First-principles data

rev-vdW-DF2 run on Rh2Co3Ni in P3m1, (11-20) surface, 7.7 Å film (remark: doubtful: it includes the strain energy of another functional's geometry) finished: surface energy = 2.7 J/m2